First-principles data

Compound & Space group & System & Method & Remark & Result \\
\hline
H$_2$ on clean AlN(10$\bar{1}$0) & - & coverage 1.08 per nm², reacted: split into H (on N) and H (on Al), 1 H-H bond opened & HSE06-D3//r2SCAN+rVV10 & not checked against measurements; other products may be lower & reactive adsorption energy from the gas (negative if exothermic) -1.46 eV \\
NH$_2$/NH-terminated a-Si$_3$N$_4$ (4.3 NH$_2$ nm⁻², 4.3 NH nm⁻²) & - & etch step (*N)3SiF + HF(g) → (*N)2SiF2 + *NH (HF breaking the Si-N back bond, with a neighbouring group of the surface as the proton's relay), fourfold-coordinated Si, initially 1.61 Å from F and 1.74/1.74/1.75 Å from its N neighbors, 1.74 Å bond dissociates, 1.16 nm² simulation cell & r2SCAN+rVV10 & one patch of a glass that a learned potential made; one site of one small amorphous model; the surface is metastable, as it has a lower form & slab HOMO energy vs. vacuum before the reaction step -4.72 eV; LUMO level of the slab before the etch step (E$_{vac}$ = 0) -0.86 eV \\
gaseous SiMe3(NEt2)⁺ & - & doublet, cation of: (diethylamino)trimethylsilane & ωB97X-D3(BJ) & - & ZPE correction 6.871 eV \\
free-standing (100) slab of cubic (Fm-3m) HfO$_2$ with 8 cation layers & - & adsorbate-free, no symmetry breaking allowed & HSE06 on r2SCAN+rVV10 geometries & not checked against measurements; keeps its phase only while its symmetry is held; the k-mesh can miss a band edge & energy from the valence band maximum to the vacuum level (average of both surfaces) 7.60 eV; E$_{ea}$ averaged over the two sides 4.01 eV; theoretical band gap (counting any surface states) 3.59 eV \\
hydroxylated anatase TiO$_2$(001) with 4.7 terminal OH/nm² & - & reaction (O)2TiCl2* + H2O → (O)2TiCl(OH)* + HCl (co-reactant's ligand exchange; following O-H* + TiCl4 → O-TiCl3* + HCl and then O-H* + O-TiCl3* → (O)2TiCl2* + HCl; the grafted Ti is bonded to two O of the surface), cell cross-section 1.28 nm² parallel to the surface & rev-vdW-DF2//r2SCAN+rVV10 & r2SCAN+rVV10 missed its lab check on barriers & activation barrier relative to the adsorbed state 0.54 eV; TS energy vs. separated reactants -0.11 eV; reverse activation barrier measured from the adsorbed final state 0.09 eV; maximum uphill energy along the full pathway through desorption, from any state to any later one 0.84 eV \\
H-saturated Si(100)-2×1 (two H per dimer, one on each Si) & - & band of the skeletal bend at N bonded to two C and Si (mixed with the motion of the slab's own bonds; one mode per cell) at the reacting site after the step Si-H* + Hf(NEtMe)4 → Si-NEtMe* + HfH(NEtMe)3, cell covering 1.2 square nanometres & r2SCAN+rVV10 & the product may have lower forms; less sure, as it couples to atoms that were held & assigned motion's contribution to the vibrational band 19 % \\
dimerized (100) surface of Si$_{0.5}$Ge$_{0.5}$ with (2×1) periodicity and one hydrogen atom adsorbed on each dimer atom & - & F atom (bonded to Si of the surface; one of 2 alike) of reacted SF6 (split into F4S (with no bond to the surface) and 2 × F (on Si)), surface coverage 0.82 nm⁻² & r2SCAN ΔSCF on r2SCAN+rVV10 geometries & not checked against measurements; one random arrangement of the alloy; other products may be lower & ΔE$_B$(F 1s) relative to S-bonded F in SF$_6$ gas -4.28 eV; initial-state contribution to the F 1s core-level shift relative to F bonded to S in gas-phase SF$_6$ -1.76 eV; electronic relaxation part of the fluorine 1s XPS shift, referenced to F attached to S in SF$_6$ vapour -2.52 eV \\
amorphous InGaZnO$_4$ bearing 6.9 OH groups per square nanometer & - & surface Ga atom (bonded to 4 O; 1.6 Å below the adsorbate-free surface's top heavy atom) beside the adsorbed product of the step O-ZnEt* + H2O → O-Zn(OH)* + C2H6 (earlier: ZnEt2 binds at O-H and loses Et as C2H6), surface coverage 0.86 nm⁻² & r2SCAN ΔSCF on r2SCAN+rVV10 geometries & its lab check passed, but had no case like this; one small patch, and a learned potential made the glass; the surface is metastable, as it has a lower form; its calibration, in a metal, may not carry over; the product may have lower forms & binding energy E$_b$ of the gallium 2p3/2 level with respect to the vacuum level of the surface without adsorbates (calibrated to one measured line) 1122.23 eV \\
gaseous Mo(EtCp)(CO)2(NO) & - & name: dicarbonyl(ethylcyclopentadienyl)(nitrosyl)molybdenum & binary-encounter-Bethe (BEB) theory on Hartree-Fock orbitals with an ωB97M-V threshold & not checked against measurements; its ionization threshold is unsure; Hartree-Fock's electronic state may differ from DFT's & total cross section for ionization by electron impact at 8 eV 0.140 Å²; total cross section for ionization by electron impact at 10 eV 1.10 Å²; total cross section for ionization by electron impact at 12 eV 2.54 Å²; total cross section for ionization by electron impact at 15 eV 4.68 Å²; total cross section for ionization by electron impact at 20 eV 9.53 Å²; total cross section for ionization by electron impact at 30 eV 18.1 Å² \\
B4C & Cm & interstitial Cr & HSE & a lower state may be missing; a charge may not be stable; this method missed its lab check & highest stable charge state 3 e \\
reaction SiC* → C* + Si* on Si-terminated PtSi(011) (axes b < a < c) & - & - & harmonic transition-state theory on rev-vdW-DF2 & this method missed its lab check on barriers & 200 °C forward rate constant, log10(k/s⁻¹) 0.8; 300 °C forward rate constant, log10(k/s⁻¹) 3.0; 400 °C forward rate constant, log10(k/s⁻¹) 4.5; log10(k$_{rev}$/s⁻¹) at 300 °C, per site at unit coverages 9.9 \\
gas-phase reaction Ru(tmm)(CO)3 → Ru(tmm)(CO)2 + CO & - & tmm: trimethylenemethane & RPBE//PBE0-D3(BJ) & the same calculation in ωB97M-V missed its lab check & ΔH_298K of reaction 163.9 kJ mol⁻¹ \\
gas-phase dissociative attachment (e + CF$_3$CH=CF$_2$ → H + CF$_3$CCF$_2$⁻) & - & parent molecule: 1,1,3,3,3-pentafluoropropene & PBE0-D3(BJ)//ωB97X-D3(BJ) & not checked against measurements & E$_{th}$ (thermochemical, 0 K) 2.08 eV \\
tetragonal Ca$_5$Si$_3$ & I4/mcm & r2SCAN-relaxed structure & HSE & the structure isn't fully relaxed; its Fermi surface is small, so slight doping could change this greatly & specific Sharvin conductance, (001) plane 0.0385 ×10¹⁵ S/m²; specific Sharvin conductance, (100) plane 0.0337 ×10¹⁵ S/m²; specific Sharvin conductance, (110) plane 0.0342 ×10¹⁵ S/m²; specific Sharvin conductance, (101) plane 0.0351 ×10¹⁵ S/m²; specific Sharvin conductance, (111) plane 0.0348 ×10¹⁵ S/m² \\
beta-Ga2O3 & C2/m & interstitial Ga, charge +2, spin 1/2, about Cs symmetry, nucleus: O with 4 Ga at 1.90 to 2.12 Å, 1.9 Å from the atom with the most spin, mean of 2 alike & HSE & this charge is never the stable one & isotropic hyperfine interaction with the oxygen-17 nucleus -76.2 MHz; b(¹⁷O) in A∥ = a + 2b -9.93 MHz; eQV_zz/h at the ¹⁷O nucleus 1.83 MHz; electric field gradient asymmetry parameter 0.51; spin density integrated over the atom's Voronoi cell 0.066 electrons; s-projected spin magnetization within the atom's PAW sphere 0.008 electrons \\
Pt + Pt system (two neutral atoms in free space) & - & lowest electronic state identified & scalar-relativistic r2SCAN & - & HOMO level at 0.45 Å separation -3.76 eV; HOMO level at 0.5 Å separation -4.89 eV; HOMO level at 0.6 Å separation -5.72 eV; HOMO level at 0.7 Å separation -5.86 eV; HOMO level at 0.8 Å separation -5.56 eV; HOMO level at 0.9 Å separation -5.45 eV \\
BN & F-43m & Hf on B's site, charge +1, no free-carrier scattering, 1e20 defects/cm³ & PBEsol (partly with r2SCAN force constants) + T-matrix and Boltzmann transport & the same calculation in r2SCAN missed its lab check on dopants that give free carriers; the defect's scattering is probably a little low; from a small supercell, whose images affect the defect strongly & 200 K lattice thermal conductivity 266 W/m-K; 400 K lattice thermal conductivity 260 W/m-K; 600 K lattice thermal conductivity 237 W/m-K \\
step HCl* + O* → OH* + Cl* on the (0001) facet of Co & - & - & optB88-vdW//rev-vdW-DF2 & the same calculation in rev-vdW-DF2 missed its lab check; the path may rise further; only an estimate, as no saddle converged & E$_a$ relative to separately adsorbed reactants 0.09 eV \\
(43$\bar{7}$3) twin in TaN (WC prototype) & - & - & RPBE & not checked against measurements & grain boundary energy per unit area 2.365 J m-2 \\
the aqueous cleavage of the Si-C bond of SiF3-CH3 (a cluster model of a low-k organosilicate) by OH⁻ & - & 4 further explicit waters, etchant at 1 mol/L, associative path & r2SCAN-D4/SMD//B3LYP-D4 & this method missed its lab check; in ωB97M-V/SMD it lies below a neighboring minimum, so is no barrier from that side & ΔG‡(TS1) vs. separated reactants (Si–O formation + H transfer, 25 °C) 30.9 kJ mol⁻¹ \\
NbSi2 & P6222 & free-standing 0.37 nm thick (10-10) film, 5 atomic layers, both faces Si-terminated and cut 0.66 Å above the next Si layer, 300 K, current along [1-210] & RPBE on rescaled r2SCAN geometries & not checked against measurements; very sensitive to the Fermi level & width-normalized ballistic conductance 3.34 G₀/nm; conductance per unit cross-section in the ballistic limit 0.694 ×10¹⁵ S/m²; conductance per unit cross section relative to bulk in the ballistic limit 1.96; relative conductivity σ/σ$_{bulk}$ (constant-τ approximation, same τ for both) 2.23 \\
aqueous [Pb(NH2OH)2(H2O)3]²⁺ & - & roughly square pyramidal, singlet, ligand bound by 1 O on N and 1 amine N, protonated at O on N and amine N; ligand, in any protonation state: hydroxylamine & ωB97M-V/SMD//B3LYP-D4 with no outer waters & - & IAO net charge q(Pb) 1.30 e; average charge of one NH$_2$OH ligand from intrinsic atomic orbital analysis 0.18 e; mean net charge per inner-sphere water molecule in the intrinsic atomic orbital basis 0.12 e; intrinsic atomic orbital (IAO) charge of the most positive hydrogen 0.428 e \\
Al3Zr & I4/mmm & 0.2 at.% excess Zr, D023 structure & r2SCAN + dilute-defect thermodynamics & this method missed its lab check on diffusion in compounds; may not be converged with the cell's size & effective activation energy for diffusion along c via the Zr antisite-vacancy pair at 300 °C (formation + migration) 3.44 eV \\
gaseous P(SH)⁻ & - & doublet, anion of: (sulfanyl)phosphorus & ωB97X-D3(BJ) & - & ω$_{harm}$ (mode 1 of 3, numbered by increasing wavenumber) 473 cm⁻¹; ω$_{harm}$ (mode 2 of 3, numbered by increasing wavenumber) 821 cm⁻¹; ω$_{harm}$ (mode 3 of 3, numbered by increasing wavenumber) 2565 cm⁻¹ \\
aqueous Si(OSi(OH)3)2(OH)-OSi(OH)3 & - & unreacted, with the bond to be attacked shown as a dash & ωB97M-V/SMD//B3LYP-D4 & - & Wiberg bond index of the Si–O bond to the leaving group 0.72; IAO net charge q(Si) of the central atom 1.98 e; leaving-oxygen IAO charge -1.02 e; HOMO energy -11.511 eV; E$_{LUMO}$ (possibly a diffuse state) 0.395 eV \\
W substituting for In close to the interface between amorphous Al$_2$O$_3$ and bixbyite In$_2$O$_3$(001) & - & 6.6 Å inside the bixbyite In$_2$O$_3$ layer, measured from interface 1 & TASK & one site in one model; shallow levels aren't counted & equilibrium charge state (E$_F$ at the VBM of bixbyite-phase In$_2$O$_3$) 3 e; energetically favoured charge state with the Fermi level at the CB edge of bixbyite-phase In$_2$O$_3$ 2 e \\
a (001) superlattice of perovskite SrTiO3 and BaZrO3 & - & 1 and 1 cation planes in turn, stress-free, space group Pc & DD-PBE0 on r2SCAN+rVV10 geometries & not checked against measurements & theoretical band gap 4.47 eV \\
pair of neutral Mg and Ga atoms in vacuum & - & lowest potential curve found, separated-atom asymptote set to zero & scalar-relativistic LDA & not checked against measurements & pair interaction energy at an interatomic distance of 1.1 Å 38.60 eV; pair interaction energy at an interatomic distance of 1.2 Å 26.22 eV; pair interaction energy at an interatomic distance of 1.3 Å 18.29 eV; pair interaction energy at an interatomic distance of 1.4 Å 12.95 eV; pair interaction energy at an interatomic distance of 1.5 Å 9.212 eV; pair interaction energy at an interatomic distance of 1.6 Å 6.540 eV \\
a shorted capacitor of wurtzite Al0.67Sc0.33N (0001) between Al(111) electrodes & - & 8 cation planes thick, ordered alloy with zigzag chains of the rarer cation, fcc Al strained to fit the film, abrupt single-domain model, with 1/3 N added for each outermost cation at its top interface, polarized away from the top interface & PBEsol on r2SCAN+rVV10 geometries & not checked against measurements; an electrode reconstructed & out-of-plane electric field E$_z$ inside the film (negative if antiparallel to P) 1.5 MV/cm \\
an extra Co atom in borosilicate glass with four B to 15 Si & - & charge 0, mean over cells' lowest sites & r²SCAN & this method missed its lab check; the glass is a bond-switching model & d$_{min}$(Co–X), X = any neighbouring atom 1.79 Å \\
MgCu2-type Al$_2$Lu & - & (110) single crystal, transport along [1$\bar{1}$0], fully diffuse surface scattering (p = 0) & r2SCAN + a Boltzmann size-effect model & not checked against measurements; its bulk resistivity comes from a calculation that missed its lab check & 295 K resistivity of a 5 nm-thick film 36.5 μΩ-cm; 295 K resistivity of a 10 nm-thick film 28.4 μΩ-cm; 295 K resistivity of a 20 nm-thick film 24.3 μΩ-cm \\
the reaction Rh(acac)2* → Rh(CH3C(O)CHC(CH2)O)(acac)* + H* on Rh(111) & - & acac: acetylacetonate & RPBE//rev-vdW-DF2 & this method puts whole depositions too far uphill & reaction energy at infinite separation of the adsorbed species -0.28 eV \\